Simulation summary

PBE+D3(BJ) gives BiNaSSe (R3m) (remark: doubtful: it includes the strain energy of another functional's geometry) a formation energy of -0.82 eV per atom. DFT (PBE) predicts that the (10-10) surface plane of anti-NiAs-type NbN (7.7 Å slab) has a work function of 3.56 eV. As measured, NbN (phase not stated) has a work function of 3.92 eV. DFT (PBEsol) gives a sheet of Ge2SSe an ionization potential of 4.37 eV. DFT (PBE) gives ordered Cs0.25K0.75Cl (Pm-3m) a lattice constant a of 6.592 Å. optB88-vdW gives a neutral vacant In site (site 1 of 3) in GaIn3TeSe3 (P3m1) (32-atom host supercell) (remark: doubtful) a net spin moment of the cell of 0.161 μB and a largest spin moment on one atom of 0.012 μB. PBE+D3(BJ) gives the (110) surface of Na2S (Fm-3m) (11.3 Å film) an ionization potential of 4.61 eV. DFT (PBE) predicts that a neutral Ba vacancy in Ba2PbSnO6 (C2/m) (30-atom cell) has a calculated widest gap near the Fermi level of 1.089 eV and a calculated gap between filled and empty levels of 0.000 eV. DFT (PBE) predicts that a neutral Ta vacancy in HfTa2C3 (P-3m1) (24-atom cell) has a mean outward shift of the defect site's first shell of neighbours of 0.059 Å and a largest shift of a host atom of 0.070 Å. DFT (PBE) gives a neutral N vacancy (site 3 of 3) in Ta2Nb3N5 (P-6m2) (40-atom cell) a density of states within about 0.4 eV of the Fermi level of 0.218 states/eV per atom. DFT (PBE) gives a neutral As vacancy in WMoP3As (Cm) (36-atom cell) a density of states within about 0.4 eV of the Fermi level of 0.446 states/eV per atom. PBE0@PBE predicts that the (110) surface of zinc-blende CdSe (F-43m) (8.6 Å film) has an electron affinity of 3.75 eV. Measurements on CdSe (P63mc) find an electron affinity of 4.95 eV (approximate value). MACE-MPA-0+D3(BJ) (machine-learned potential) gives the (0001) surface plane of GaInO3 (R-3) (4.7 Å slab) a surface energy of 1.58 J/m². r²SCAN+D3(BJ) gives the (100) surface plane of SiC (C2/m) (19.9 Å slab) an electron affinity of 3.49 eV. When SiC (phase not stated) is measured, the electron affinity is 4 eV. PET-OMat-S+D3(BJ) (machine-learned potential) predicts that an atomically thin sheet of MoSeTe (P3m1) (4L) has a cleavage energy of 0.63 J/m². PET-OMAD-S (machine-learned potential) predicts that a neutral Al-on-In antisite defect in ordered In0.5Al0.5P (Pmc21) (32-atom cell, chemical potentials of the pure elements) has a formation energy of -0.67 eV. DFT (PBEsol) predicts that the (010) surface plane of WHfO4 (Cmmm) (3.5 Å slab) has a work function of 4.78 eV. DFT (r2SCAN) predicts that the (100) surface plane of PtRuMn2P2 (Pmn21) (3.6 Å slab) has a work function of 4.50 eV. HSEsol gives the (11-20) surface of InAlZnO4 (R3m) (4.9 Å film) an ionization potential of 6.68 eV. DFT (PBEsol) predicts that Zr2CN (R-3m) has a lattice constant a of 3.261 Å, a lattice constant c of 15.99 Å, a density of 7.052 g/cm³, a mean distance to the nearest neighbour of 2.304 Å and a shortest distance between two atoms of 2.301 Å. DFT (PBEsol) predicts that an atomically thin sheet of TaSe2 has a work function of 5.47 eV. PBEsol+D3(BJ) gives the (11-20) surface plane of wurtzite AlP (3.9 Å slab) (remark: doubtful: it includes the strain energy of another functional's geometry) a surface energy of 1.01 J/m². DFT (PBEsol) gives AlGaIr4Be2 (R-3m) (remark: doubtful: the average over energy may be far from the value at the Fermi level itself, and can even change the other way) a density of states within about 0.4 eV of the Fermi level of 0.305 states/eV per atom. r²SCAN+D3(BJ) predicts that BaSnF4 (P4/nmm) has a hole mass (harmonic mean over directions) of 2.061 m_e. DFT (LDA) predicts that MoW3S7Te (Cm) has a mean electron effective mass of 0.58 electron masses.